At the r2SCAN+SOC level, C10H16Ag2I4N4 in P-1 shows a r2SCAN-calculated gap including spin-orbit effects of 2.80 eV.